Computed values

We ran r2SCAN+D3(BJ) on LuYAl2O6 [Imm2] and found that its CBM effective mass is 0.80 m_0.
We ran optB86b-vdW on a two-dimensional (2D) nanosheet of InSbSe$_2$Te (on the lattice of BiSbSe2Te) (remark: doubtful) and found that its ionization potential (IP) is 5.8 eV.
We ran WC on 6H-SiC [P63mc] (started as P63mc (form 2)) (remark: doubtful: it includes the strain energy of another functional's geometry) and found that its energy relative to the P63mc (form 1) phase is -0.28 meV/atom.
When RbMnAlF$_6$ [Imma, No. 74] is calculated with PBE+U, the unit-cell edge length a is 7.247 Å, the lattice parameter b is 7.450 Å and the unit-cell parameter c is 10.28 Å.
We ran HSE06@PBE on a two-dimensional (2D) nanosheet of GeSb$_2$Te$_4$ (remark: doubtful) and found that its ionization potential (IP) is 4.7 eV.
We ran PET-MAD-S 1.6 (machine-learned potential) on CoBiTe [P2/m] and found that its V/N is 22 Å³/atom.
When monoclinic AlInGa4P4As2 [Cm] (+2% (100) biaxial strain, out-of-plane dimension fixed) is calculated with PBE+D4, the m$_h$* (harmonic average over directions) is 0.168 m_0.
We ran LDA on MnMoGe$_2$ [P2$_1$, No. 4] (remark: doubtful: it includes the strain energy of another functional's geometry) and found that its formation enthalpy is -0.1 eV per atom.
When Zr$_3$TaAl$_2$C$_2$ [P3m1, No. 156] (+1.5% uniaxial strain along [0001], other dimensions held) is calculated with LAK, the density of states N(E) averaged over approximately E$_F$ ± 0.2 eV is 0.334 states/eV per atom.
When ZrSnS4 [P-4m2] is calculated with PBE (remark: doubtful), the density of states N(E) averaged over approximately E$_F$ ± 0.2 eV is 0.097 states/eV per atom.
We ran r2SCAN on ordered MnZn$_{0.5}$Hg$_{0.5}$Sb$_2$ [P$\bar{3}$m1, No. 164] (remark: not the ground state) and found that its theoretical energy gap is 0.0 eV.
When a sheet of Zr2S3Se is calculated with r2SCAN (remark: doubtful: it includes the strain energy of another functional's geometry), the formation enthalpy is -1.7 eV per atom.